First-principles data

La2S2HF (P-6m2) by LDA → me* 0.45 m0
Pb₂AlNbO₆ (#225) by LDA → me* 0.55 m0
ordered PbMgS₀.₅Se₁.₅ (#99) by BEEF-vdW → me* 0.51 m0
In₃Al₃P₂As₄ (#156) by vdW-DF3-opt1 → me* 0.05 m0
C₁₄H₁₈Ag₂Cl₄N₂ (#12), -3% biaxial strain in the (001) plane by HISS (remark: doubtful) → me* 1.71 m0
Sr3PbTi2O9 (P-3m1) by r²SCAN → me* 0.52 m0
BiPTe₂S₄ (#1), at 2 GPa by TASK (remark: doubtful: the cells may differ in a second way, such as a distortion that only some of them made, so their differences needn't come from the stated change) → me* 0.50 m0
Ta3NbO6 (P-1) by PBEsol (remark: doubtful) → me* 1.60 m0
C₂ZnN₂Se₂ (#14) by HSE06+D3(BJ) → me* 1.16 m0
Pb₂OSe (#129) by PBEsol → me* 0.21 m0
carbon diselenide (CSe₂) (#136) by rVV10 (remark: doubtful) → me* 0.82 m0
CaSnTeO6 (P312), +3% uniaxial strain along [1-100] by SG4 → me* 0.41 m0
CuBSSe (#9), at 8 GPa by HSE06 → me* 0.38 m0
C₂H₆Zn (#14), at 0.5 GPa by HSE06+D3(BJ) → me* 1.03 m0
InGa7Se5S3 (P3m1) by rev-vdW-DF2 → me* 0.13 m0
C₃₂H₃₀O₈S₂ (#2), at 0.5 GPa by rev-vdW-DF2 (remark: doubtful: the k-points may have missed a band edge, or a crossing of bands) → me* 4.10 m0
Pb₇S₂SeTe₄ (#160) by PBEsol (remark: doubtful) → me* 0.12 m0
ordered Mg₀.₅Cd₀.₂₅Zn₀.₂₅Te (#8) by r²SCAN → me* 0.17 m0
zinc telluride (ZnTe) (#181) by TASK (remark: doubtful) → me* 0.11 m0 [experimental value: ZnTe (F-43m): electron mass = 0.12 m_e (average weighted mass)]
C₁₀H₆I₂N₂O₄ (#2) by r2SCAN+D4 → me* 4.73 m0
Cd₂SnSe₃S (#8), +3.6% uniaxial strain along [001], other dimensions held by HSE06 → me* 0.20 m0
Ag2SbOF5 (Imm2) by PBEsol → me* 0.52 m0
ordered Al₀.₅In₀.₅SiS₃ (#149) by rev-vdW-DF2 → me* 0.22 m0
Na2ReF6 (P-3m1) by OFR2 → me* 3.14 m0